DFT results

1. cubic Fe2VAl (Fm-3m, #225): r2SCAN VB1–VB2 splitting 0.00 eV
2. rhombohedral CaMg2Au2Ga2 (R-3m, #166): r2SCAN V/N 20.6 A^3/atom
3. tetragonal NiPtCu (P4/nmm, #129): r2SCAN unscreened Drude plasma energy 6.20 eV, smallest principal Drude plasma energy ħω_p 5.65 eV, negative of the ratio of the real to the imaginary part of the permittivity at 633 nm 0.68, percentage of solar radiation absorbed by an opaque slab 28 %, fraction of daylight transmitted by a 10-nm-thick film 23 %, spectral extent of optical hyperbolicity 0.00 eV
4. LaCrAsO (P4/nmm): r2SCAN imaginary part of the interband dielectric function at 0.5 eV 11, imaginary part of the interband dielectric function at 0.75 eV 17, imaginary part of the interband dielectric function at 1 eV 3.8, imaginary part of the interband dielectric function at 1.25 eV 2.3, imaginary part of the interband dielectric function at 1.5 eV 1.8, imaginary part of the interband dielectric function at 2 eV 4.9